First-principles data

Al₂AsB₃P₄ in R3m, No. 160, (0001) biaxial strain, ε = -2% by HSE06 -> computed E_gap 0.68 eV